First-principles data

ordered Ge0.25Si0.75 in C2/m, No. 12, ε_[100] = +0.75%, uniaxial
functional: HSE06@PBE
theoretical band-gap energy: 1.04 eV

Mg3B5C in Amm2, No. 38
functional: AM05
theoretical band-gap energy: 0.00 eV

ordered Zr0.75Hf0.25O2 in P-4m2, No. 115
functional: GW (G₀W₀@PBE)
theoretical band-gap energy: 5.68 eV

high quartz (silica), under biaxial strain of +3% in the (0001) plane
functional: HSE06@PBE
theoretical band-gap energy: 7.32 eV
measured: unstrained SiO2 (phase not stated): band gap 9.0 eV (300 K)

ordered In0.5Ga0.25Al0.25N in Pc, No. 7, under biaxial strain of -1.6% in the (001) plane
functional: HSE06@PBE
theoretical band-gap energy: 2.09 eV

SrLi4Te2Br2 in P4/mmm, No. 123
functional: PW91
theoretical band-gap energy: 2.28 eV

Ge3Si11 in Imm2, No. 44
functional: PBE
theoretical band-gap energy: 0.52 eV

AlGa2As3 in P3m1, No. 156
functional: HSE06@PBE
theoretical band-gap energy: 1.73 eV

AlAuAsI in R3m, No. 160, under biaxial strain of -0.8% in the (0001) plane
functional: RPBE
theoretical band-gap energy: 1.07 eV

SiGe in Pmma
functional: B3LYP
theoretical band-gap energy: 1.61 eV
measured: Si0.5Ge0.5 (alloy, amorphous): optical gap 1.43 eV (film, hydrogenated a-Si,Ge:H, about 50 at.% Ge, magnetron sputtered, Tauc plot)

CdZnO2 in R3m
functional: r2SCAN
theoretical band-gap energy: 0.33 eV

Sn2PbCaO6 in P4/mmm, No. 123
functional: PBE
theoretical band-gap energy: 1.53 eV

ordered Cs0.5K0.5YCdN2 in I-42m, No. 121
functional: WC
theoretical band-gap energy: 0.28 eV

PbSnNa2I6 in P4/mmm, No. 123
functional: PBE+D3(BJ)
theoretical band-gap energy: 0.53 eV

ordered Cd0.5Hg0.5S0.5Se0.5 in Pmm2, No. 25, under biaxial strain of +1.2% in the (001) plane
functional: HSE06
theoretical band-gap energy: 0.86 eV

MgCdSSe in P3m1, +2.4% uniaxial strain along [11-20]
functional: PBE0@PBE
theoretical band-gap energy: 3.29 eV